{"formula": "clean TiN (100) facet", "case": "reaction Mo(CO)6 → Mo(CO)5* + CO* at a full inhibitor layer of methanethiol (bound by MeSH → CH3S* + ½ H2; 6.2 per nm²), less one molecule per cell,, surface cell area 1.78 nm², p = 10 Pa", "xc": "transition-state theory on optB88-vdW//r2SCAN+rVV10", "remark": "not checked against measurements; with estimated vibrations", "log10 of the forward rate constant from the adsorbed state (s⁻¹) at 250 °C": -3.2}
{"formula": "clean W(110)", "case": "reaction Ru(tmm)(CO)3 → C7H5O3Ru* + H* (by C-H scission; Ru(tmm)(CO)3 = tricarbonyl(trimethylenemethane)ruthenium) at a full inhibitor layer of aniline (bound by aniline → C6H6N* + ½ H2; 2.7 per nm²), surface cell area 1.48 nm², p = 10 Pa", "xc": "transition-state theory on optB88-vdW//r2SCAN+rVV10", "remark": "not checked against measurements; an unconfirmed saddle; with estimated vibrations", "log10 of the forward rate constant from the adsorbed state (s⁻¹) at 250 °C": -5.0}